We ran RPBE//rev-vdW-DF2 on CCHCHCHCC(a) → CCHCCHCC(a) + H(a) on the Ru(10-15) facet (remark: not checked against measurements) and found that its reaction energy with each species adsorbed separately is 0.67 eV.
When the Si vacancy in zircon-type HfSiO4 (charge 0, spin 1, about C1 symmetry, nucleus: O with 1 O at 1.21 Å and 2 Hf at 2.39 to 2.64 Å, 1.21 Å from the atom with the most spin) is calculated with DFT-HSE06 (remark: a lower, rearranged state exists; the state is in doubt), the PAW-sphere p spin population of the atom is 0.613 electrons.
When the gas-phase reaction [Ag(OH)]2 → 2 Ag(OH) is calculated with ωB97M-V//PBE0-D3(BJ) (remark: not checked against measurements), the ΔH_298K of dissociation is 179.0 kJ/mol, the reaction Gibbs energy, Δ_rG, at T = 298 K and p = 1 bar is 132 kJ/mol, the reaction Gibbs energy, Δ_rG, at T = 500 K and p = 1 bar is 100 kJ/mol and the reaction Gibbs energy, Δ_rG, at T = 700 K and p = 1 bar is 69 kJ/mol.
When the gas-phase electron-impact dissociative ionization PtOBr2 + e⁻ → Br⁺ + PtOBr + 2e⁻ is calculated with PBE0-D3(BJ)//ωB97X-D3(BJ) (remark: not checked against measurements; includes a large, rough spin-orbit shift; a ground state's spin is unsure), the thermodynamic threshold energy at 0 K is 13.62 eV.
When an O atom (bonded to 2 Si at 1.65 to 1.68 Å with an angle of 121°; 4.9 Å from the defect's centre; 0.7 Å into the amorphous SiO2 from the interface) at an O vacancy (charge 0; 0.6 Å into the amorphous SiO2 from the interface) in a stack of SiO2 on 4H-SiC(11-20) is calculated with r²SCAN ΔSCF on HSE06 geometries (remark: atoms' shifts narrowly missed their lab check; one small model of the interface), the defect-induced shift in the O 1s binding energy of the same atom is 0.00 eV.
We ran DFT-r2SCAN on a Ga atom (neighbours O at 1.84, 1.86 and 1.86 Å; nearest metal Ga at 2.61 Å; 3.25 Å from the defect) with the most spin in its sphere at an O vacancy holding one H (charge 0; as H on metal; the missing O was bonded to 1 Ga and 3 Zn; nearest metals Zn at 1.5 Å, Ga at 2.1 Å, Zn at 2.6 Å, Zn at 3.1 Å and Ga at 3.2 Å) in amorphous In-Ga-Zn oxide (In:Ga:Zn = 1:3:6) (remark: not checked against measurements; a learned potential made the glass; this method's Ga and In couplings were 30 to 70% too small in two measured radicals; the isotropic part lacks core polarization; this form is never the stable one in HSE06) and found that its Fermi contact term of the ⁶⁹Ga nucleus is 1009 MHz, its principal hyperfine parameter A_ii(⁶⁹Ga), smallest by absolute value is 942 MHz, its intermediate-magnitude principal value of the ⁶⁹Ga hyperfine tensor is 948 MHz and its principal ⁶⁹Ga HFCC (largest in magnitude) is 1137 MHz.
When the etch step (*Si)3Si• + Cl2(g) → (*Si)3SiCl + Cl(g) (the dangling bond taking Cl from Cl2) on Si(111):H (1 H per top Si) (1.15 nm² supercell) is calculated with RPBE//r²SCAN+rVV10 (remark: not checked against measurements; without the halogen atom's spin-orbit coupling), the E_ads = E(surface + reactant) − E(surface) − E(reactant) is 0.15 eV.
When a V_O+2H complex in a-InGaZnO (In:Ga:Zn = 4:2:3) (mean of the values at the individual sites) is calculated with DD-PBE0 + transition-state theory with r²SCAN prefactors (remark: a learned potential made the glass; not checked against measurements; in r2SCAN it would probably ionise first at some sites; a larger cell would probably lower r2SCAN's barrier at some sites), the log10 hop frequency per second over the lowest barrier taking two H bonded to metals to one H bonded to a metal plus a hydroxyl, charge 0, 100 °C is 0.7, the log10 hop frequency per second over the lowest barrier taking two H bonded to metals to one H bonded to a metal plus a hydroxyl, charge 0, 250 °C is 4.2 and the log10 hop frequency per second over the lowest barrier taking two H bonded to metals to one H bonded to a metal plus a hydroxyl, charge 0, 400 °C is 6.2.
We ran B2GP-PLYP-D3(BJ)//ωB97X-D3(BJ) on the gas-phase dissociative ionization e⁻ + IrMeCl3 → IrCl3 + CH3⁺ + 2 e⁻ (remark: not checked against measurements) and found that its thermodynamic threshold energy at 0 K is 12.12 eV.
We ran LAK with a full core hole on r²SCAN geometries on an O atom (neighbours Ga at 1.87 Å (which has 5 O), Zn at 1.92 Å (4 O), In at 2.04 Å (5 O); 2.71 Å from the defect) at an O vacancy (charge 0; the missing O was bonded to 1 In and 2 Ga; nearest metals In at 1.6 Å, Ga at 1.7 Å, Ga at 2.1 Å, Ga at 3.5 Å and Ga at 3.7 Å) in amorphous In-Ga-Zn oxide (In:Ga:Zn = 1:2:1) (remark: such values missed their lab check; a learned potential made the glass) and found that its oxygen K-edge absorption threshold shift ΔE relative to the same atom in the absence of the defect is -0.81 eV and its O K-edge absorption centroid shift relative to the same atom without the defect is 0.76 eV.
When an In atom (neighbours O at 2.05, 2.10 and 2.18 Å; H at 1.70 Å; nearest metal Zn at 2.99 Å; 1.7 Å from the defect) at an O vacancy holding two H (charge 0; as two H on metals; the missing O was bonded to 2 In and 1 Ga; nearest metals Ga at 1.9 Å, In at 2.3 Å, In at 2.3 Å, In at 3.5 Å and Zn at 4.0 Å) in low-density amorphous InGaZnO4 (4.75 g/cm³) is calculated with DFT-r2SCAN (remark: not checked against measurements; a learned potential made the glass; with the core hole its sign may differ), the initial-state contribution to the In 1s binding energy shift from the average over In atoms in the defect-free film is 0.09 eV and the In 1s BE shift (initial state only, same atom, defective minus pristine) is 0.00 eV.
When a freestanding (011)-oriented Hf0.5Zr0.5O2 thin film 8 cation layers thick, cut from the ferroelectric orthorhombic Pca2_1 phase (spontaneous polarization along c, Hf/Zr/Hf/Zr plane sequence, top and bottom surfaces each with 3 NH3 added per 37 Å²) is calculated with r²SCAN on r²SCAN+rVV10 geometries (remark: not checked against measurements), the total energy of the corresponding bulk phase relative to the bulk m-phase (P21/c) is 54.6 meV per cation.
When an adatom of molybdenum on (110)-oriented b.c.c. molybdenum (ideal, unreconstructed surface) is calculated with DFT-r2SCAN (remark: not checked against measurements), the Vineyard frequency prefactor, [001] crossing hop is 3.1 THz and the TS imaginary frequency, magnitude, across [001] is 2.0 THz.
When the reaction Co(tmeda)Cl* → Co(tmeda)* + Cl* on Si-terminated CoSi2(111) (tmeda: tetramethylethylenediamine) is calculated with r²SCAN+rVV10//rev-vdW-DF2 (remark: the same calculation in rev-vdW-DF2 missed its lab check; no saddle was found on the path), the E_a along the proposed path (from the adsorbed reactant) is 0.12 eV.
When MoCl5 adsorbed on a full inhibitor layer of butyltrihydroxysilane (bound by Si(nBu)(OH)3 + H* → SiC4H11O2* + H2O; 2.8 per nm²) on a-SiO2 slab with 4.1 surface OH per nm² (1.45 nm² periodic slab, gas held at 10 Pa) is calculated with transition-state theory on optB88-vdW//r²SCAN+rVV10 (remark: not checked against measurements; one patch of a glass that a learned potential made; the slab has a lower form; with estimated vibrations), the log10 of the equilibrium site occupancy (fraction of sites) by the intact molecule at 400 °C, neglecting reactions is -4.2.
We ran harmonic transition-state theory on r²SCAN+rVV10//rev-vdW-DF2 on AlClI_ad → AlCl_ad + I_ad on Al-terminated γ-TiAl (110) (remark: the same calculation in rev-vdW-DF2 missed its lab check on barriers; the slab's lower magnetic state isn't used) and found that its log10(k_1/s⁻¹), forward step, T = 200 °C is 10.2, its log10(k_1/s⁻¹), forward step, T = 300 °C is 10.6, its log10(k_1/s⁻¹), forward step, T = 400 °C is 10.9 and its common logarithm of the rate constant of the back reaction in s⁻¹ per site, at 300 °C and unit coverages is 11.6.
We ran B2GP-PLYP-D3(BJ)//ωB97X-D3(BJ) on dissociative electron attachment to gas-phase NI3 giving NI2⁻ (a weakly bound complex of fragments) + I (remark: not checked against measurements) and found that its thermodynamic threshold energy at 0 K is -1.27 eV.
When the F–Mg complex (F(O)–Mg(In)) in bixbyite In2O3 (No. 206) (charge +1, spin 1/2, on the In site with 6 O at a mean 2.18 Å, about C1 symmetry, nucleus: O with 4 In at 2.14 to 2.30 Å, 2.7 Å from the atom with the most spin) is calculated with DFT-HSE06, the ¹⁷O isotropic hyperfine coupling constant is -12.2 MHz, the oxygen-17 anisotropic hyperfine constant b, defined by A∥ = a + 2b is -14.7 MHz, the quadrupolar coupling constant χ of oxygen-17 is -1.35 MHz, the quadrupole asymmetry parameter is 0.69, the local spin population from Voronoi analysis is 0.082 electrons and the s contribution to the site's PAW-sphere spin magnetisation is 0.002 electrons.
When gaseous InCl3 (name: indium trichloride) is calculated with ωB97X-D3(BJ), the net Hirshfeld charge on the In atom is 0.67 e and the Hirshfeld charge on each Cl atom is -0.22 e.
We ran optB88-vdW//rev-vdW-DF2 on the reaction MoH2(Cp)* → MoH(Cp)* + H* on Si-terminated tetragonal MoSi2(112) (remark: this method puts whole depositions too far uphill) and found that its reaction energy with each species adsorbed separately is -1.00 eV.
We ran RPBE//rev-vdW-DF2 on CH3C(CH2)NC(CH3)NC(CH2)CH2(a) → CH3C(CH)NC(CH3)NC(CH2)CH2(a) + H(a) on the Cu(111) facet and found that its activation energy from the adsorbed reactant is 1.17 eV.
When a surface Zr atom (bonded to 6 O, and to Cl of the adsorbate; 1.4 Å below the adsorbate-free surface's top heavy atom; one of 4 alike) beside intact adsorbed HfCl4 on bare monoclinic ZrO2(-111) (coverage 0.75 per nm²) is calculated with HSE06 ΔSCF on r²SCAN+rVV10 geometries (remark: its lab check passed, but had no case like this; partly dissociated, with a bond stretched by over 18%; less sure for a transition metal in a compound), the Zr 3d5/2 chemical shift referenced to the substrate's own Zr 3d5/2 line is 0.01 eV.
We ran r²SCAN+rVV10 on r²SCAN geometries on the recoil ejection of F from the surface of H/Si0.5Ge0.5(100)-(2×1) (1 H per dimer atom) + HF (1.6 nm⁻²) (primary knock-on atom F, 0.23 Å deeper than the outermost atom, 1 F–Si bond to the slab, directed along the normal toward vacuum, 1.22 nm² cell, 0 K) (remark: not checked against measurements) and found that its energy to remove a neutral F atom to infinity without relaxation is 6.33 eV.
When the gas-phase reaction ZrBr4 + H2S → ZrBr3(SH) + HBr is calculated with PBE0-D3(BJ) (remark: not checked against measurements; the saddle lies below the separated products; the barrier from the reactants' complex may be much higher), the single-step enthalpy barrier at 298 K from separated reactants is 52.4 kJ/mol and the ΔS‡ (298 K, 1 bar), one step, relative to separated reactants is -131 J/(mol K).
We ran PBEsol (partly with r²SCAN force constants) + T-matrix and Boltzmann transport on Ga-site Ca in beta-Ga2O3 (No. 12) (octahedral Ga position, defect charge -1, N_defect = 1 x 10^20 cm^-3, carrier scattering of phonons omitted) (remark: the same calculation in r2SCAN missed its lab check on dopants that give free carriers; the defect's scattering is probably a little low; the longest shear waves are probably too slow) and found that its mean phonon scattering rate at 1 THz due solely to defect-induced IFC changes is 0.32 ns⁻¹.
We ran ωB97X-D3(BJ) on gaseous NiH(OH)(PF3)3 (remark: a species has a lower, rearranged form) and found that its permanent electric dipole moment (μ) is 1.79 D.
We ran HSE06//r²SCAN+rVV10 on the removal of one surface atom as NH3(g) on GaN(10-10) (initially clean) + 9.1 HF(ads) per nm² (surface unit cell of 0.99 nm²) (remark: not checked against measurements; a rebuilt layer, which a real surface needn't reach; an upper bound) and found that its lowest-energy removal cost among the sites examined, any ligands taken off the surface is 1.69 eV.
We ran r²SCAN+rVV10//rev-vdW-DF2 on solid In(C7H14NOS)3 (C7H14NOS has SMILES CC(C)N(C(=O)[S-])C(C)C) (molecular crystal, SG P-1, 2 f.u./primitive cell) (remark: the same calculation in rev-vdW-DF2 missed its lab check on differences between like compounds; melting and decomposition are ignored; a very soft mode may overstate the entropy and pressure) and found that its log10 of the vapor pressure in Pa at 25 °C is -11.7, its log10 of the vapor pressure in Pa at 200 °C is 0.5, its log10 of the vapor pressure in Pa at 250 °C is 2.5, its log10 of the vapor pressure in Pa at 300 °C is 4.1 and its sublimation point at 1 Torr is 513 K.
We ran DFT-HSE06 on N on O's site next to interstitial H in rutile SnO2 (P42/mnm) (charge +1, spin 1/2, about Cs symmetry, nucleus: N with 3 Sn at 2.10 to 2.13 Å, part of the defect and with the most spin) (remark: a lower, rearranged state exists) and found that its PAW-sphere p spin population of the atom is 0.590 electrons.
We ran transition-state theory on r²SCAN+rVV10 on one H2O molecule in amorphous SiOC (9 at.% C, no H, modeled as Si42C10O64) (remark: not checked against measurements; the glass is a bond-switching model; may hold only below about 10^1 Pa; for the intact gas, which may also react with the glass; uncertain by an order of magnitude or more; a real film may be far more permeable; in some cells the gas only turns or shifts at the saddle, or the top is approximate, as no saddle converged) and found that its log10 P (P in mol m⁻¹ s⁻¹ Pa⁻¹, dilute gas, 25 °C, median of 5 cells) is -16.5.
We ran PBE0-D3(BJ)//ωB97X-D3(BJ) on the gas-phase dissociative electron attachment e⁻ + TiCp(NH2)2 → Ti(NH2)2⁻ + Cp (remark: not checked against measurements) and found that its thermodynamic threshold energy at 0 K is 3.82 eV.
When gaseous WF5(NCO)⁺ (doublet, cation of: pentafluoro(isocyanato)tungsten) is calculated with ωB97X-D3(BJ), the net Hirshfeld charge on the W atom is 1.10 e, the lowest Hirshfeld (stockholder) charge at any one fluorine centre is -0.10 e, the maximum Hirshfeld atomic charge q_max(F) is -0.06 e, the Hirshfeld charge on the isocyanato ligand is 0.36 e, the unpaired spin population on tungsten from Hirshfeld analysis is 0.01 and the min. Hirshfeld spin on one F atom is 0.00.